Calculated properties

With r²SCAN on HSE06 geometries, we obtain for F on O's site next to Ti on Hf's site in monoclinic HfO2 in P21/c (charge 0, spin 1/2, on the O site with 3 Hf at a mean 2.08 Å, about C1 symmetry, nucleus: Hf with 7 O at 2.04 to 2.25 Å, 3.32 Å from the atom with the most spin) (remark: hardly checked against measurements for such a metal; the isotropic part lacks core polarization) an isotropic hyperfine coupling constant of ¹⁷⁷Hf of 6.81 MHz and an axial part (A∥ − A_iso)/2 of the ¹⁷⁷Hf hyperfine tensor of 0.22 MHz.
Calculations on substitutional Al on the Zr site adjacent to substitutional C on the O site in ordered Hf0.5Zr0.5O2 in Pc, no. 7 (polar orthorhombic phase, Hf and Zr in alternate (001) planes, charge 0, spin 1/2, on the O site with 1 Hf and 2 Zr at a mean 2.11 Å, about C1 symmetry, nucleus: Hf with 7 O at 2.09 to 2.24 Å, 3.11 Å from the atom with the most spin) with r²SCAN on HSE06 geometries (remark: the isotropic part lacks core polarization) yield an isotropic hyperfine coupling constant of ¹⁷⁷Hf of 21.9 MHz and an axial part (A∥ − A_iso)/2 of the ¹⁷⁷Hf hyperfine tensor of 1.15 MHz.
Calculations on B on Si's site next to Ti on Hf's site in HfSiO4 in I41/amd (charge 0, spin 1/2, about Cs symmetry, nucleus: Hf with 8 O at 2.09 to 2.31 Å, 2.31 Å from the atom with the most spin) with PBEsol on HSE06 geometries (remark: hardly checked against measurements for such a metal; a lower, rearranged state exists; the isotropic part lacks core polarization) yield an isotropic hyperfine coupling constant of ¹⁷⁷Hf of -13.0 MHz and an axial part (A∥ − A_iso)/2 of the ¹⁷⁷Hf hyperfine tensor of -0.49 MHz.